Ag3Au2Y3 (P-62m), +3% axial strain in the [11-20] direction by r²SCAN -> average transverse strain -0.997 %
Ni3Co (I4/mmm), constrained to the PtNi3 lattice by optB88-vdW -> calculated VBM–CBM gap 0.00 eV